| Formula | Functional | Remark | E$_c$ − E$_F$ at the interface [eV] | E$_F$ − E$_v$ at the interface [eV] |
|---|---|---|---|---|
| Cu$_{15}$Si$_4$(110) [I$\bar{4}$3d]/Sc$_2$O$_3$(110) [Ia$\bar{3}$] | r2SCAN+rVV10 with HSE06 band edges | this method failed a lab check: a barrier's change between two metals on one substrate | 1.89 | 3.79 |